Computed values

Sc3Y2Ga2N7 (space group R3m), at 3 GPa / PBEsol / volume 11.4 Å³/atom
monoclinic AsGa₄In₃Sb₆ (space group Cm) / PBEsol / volume 30.1 Å³/atom
monoclinic Mo₇Ni₃ (space group C2/m) / HSE06 / density of states within about 0.2 eV of the Fermi level 0.607 states/eV per atom
orthorhombic ordered Ga₀.₁₂₅Al₀.₈₇₅As (space group Pmm2) / PET-OMAD-S (machine-learned potential) / volume 22.9 Å³/atom
tetragonal AsNi₅Pb (space group P4/mmm) / LDA / density of states within about 0.2 eV of the Fermi level 0.668 states/eV per atom
monoclinic H₇NSSi₂ (space group Cc) / r2SCAN+rVV10+SOC / mean electron effective mass 0.68 m_e
tetragonal Al₂NiPt (space group P4/mmm) / vdW-DF / volume 14.1 Å³/atom
Li3CrO3H3 (space group R3) / HSE06 / theoretical band gap 3.13 eV
tetragonal PPbPt₅ (space group P4/mmm) / PBEsol / density of states within about 0.2 eV of the Fermi level 0.354 states/eV per atom / shear modulus (Hill average) 24.34 GPa / Young's modulus (Hill average) 70.18 GPa / elastic constant C11 270.6 GPa / elastic constant C12 224.6 GPa / elastic constant C13 136.6 GPa
monoclinic Ta₅W₂ (space group C2/m), -0.5% biaxial strain in the (001) plane / r2SCAN+SOC / density of states within about 0.2 eV of the Fermi level 0.891 states/eV per atom
monoclinic Ca₂O₈SeW (space group P2/c), +0.75% uniaxial strain along [100] / PBEsol / mean electron effective mass 1.07 m_e
trigonal Cu₂Ni (space group P3̄m1) / WC / density of states within about 0.2 eV of the Fermi level 0.589 states/eV per atom / mean Fermi velocity 4.806 10⁵ m/s
orthorhombic La₂NiSe₄ (space group Fmmm) / PBEsol / largest spin moment on one atom 0.289 μB
ScAsS2 (space group C2/c) / r2SCAN+SOC / density of states within about 0.2 eV of the Fermi level 0.202 states/eV per atom
tetragonal lanthanum orthoarsenate (LaAsO₄) (space group I4₁/amd), -2% biaxial strain in the (001) plane / HSE06 / strain normal to the (001) plane 1.321 %
orthorhombic Ir₂MgSn₂ (space group Pmmn) / r2SCAN+rVV10+SOC / volume 18.6 Å³/atom
tetragonal IrTi₃ (space group P4/mmm) / RPA@PBEsol (remark: doubtful: it includes the strain energy of another functional's geometry) / energy relative to the Pm-3n structure 37.61 meV/atom
tetragonal CoCu₃Ni₁₂ (space group P4/mmm) / vdW-DF2 / net magnetic moment 0.50 μB/atom
SnHg3S4 (space group Pmm2) / PBEsol / theoretical band gap 0.31 eV
triclinic CdHgMg₄Te₆ (space group P1) / PBEsol / hole mass (harmonic mean over directions) 0.301 m_e
monoclinic Nb₇V₂ (space group C2/m), at 2 GPa / SG4 / volume 16.4 Å³/atom
tetragonal magnesium boronitride (Mg₃BN₃) (space group P4/mmm), -0.75% biaxial strain in the (100) plane / HSE06 (remark: without LO-TO splitting) / highest zone-center phonon frequency 1809 cm-1
tetragonal Sc₄Zn₅Zr (space group P4/mmm) / r2SCAN / lattice constant a 3.319 Å / lattice constant c 16.74 Å / density 5.387 g/cm³ / mean distance to the nearest neighbour 2.875 Å
tetragonal Ga₂InLu₂N₅ (space group I4mm) / PET-OMAD-S (machine-learned potential) (remark: without LO-TO splitting) / highest zone-center phonon frequency 711 cm-1
cubic AlCoLiNb (space group P4̄3m) / MS0 / density of states within about 0.4 eV of the Fermi level 0.513 states/eV per atom
SrHfPb2O6 (space group F-43m) / PBEsol / volume 14.5 Å³/atom
cubic F₃InNb (space group Pm3̄m) / LDA (remark: without LO-TO splitting) / highest zone-center phonon frequency 452 cm-1
tetragonal ordered InP₀.₄As₀.₂Sb₀.₄ (space group I4̄m2) / r2SCAN / shear modulus (Hill average) 27.21 GPa / Young's modulus (Hill average) 69.98 GPa / elastic constant C11 96.84 GPa / elastic constant C12 24.98 GPa / elastic constant C13 42.30 GPa / elastic constant C33 77.34 GPa
AgCd2AlSe4 (space group I-42m) / LDA / elastic Debye temperature 193.4 K
MgAu5Ag2 (space group I4/mmm) / PBEsol / lattice constant a 4.033 Å / lattice constant c 16.53 Å / density 15.13 g/cm³ / mean distance to the nearest neighbour 2.852 Å
tetragonal CaO₄Si₄ (space group I4₁/amd) / MACE-MPA-0 (machine-learned potential) / formation energy -1.31 eV/atom
rhombohedral AlMo₃Nb₃Ta (space group R3) / LDA / density of states within about 0.2 eV of the Fermi level 0.623 states/eV per atom